Computed values

MgScZnNi (F-43m) was studied in DFT-HSE06, where its lowest zone-centre optic mode frequency (negative when imaginary) equals 88.90 cm⁻¹.

AuCu2Zn (P4/mmm) was studied in HISS (remark: without LO-TO splitting), where its highest optical phonon frequency at Γ equals 194 cm⁻¹.

Within SevenNet-l3i5 (machine-learned potential), GdCuMnGe₂ (I-4m2) (-3.6% biaxial strain in the (100) plane, other dimensions held) is found to have a lowest zone-centre optic mode frequency (negative when imaginary) of 96.31 cm⁻¹.

Within RPA@r2SCAN, Ta₂Ni₃Rh (R-3m) is found to have an E_f of -0.26 eV atom⁻¹.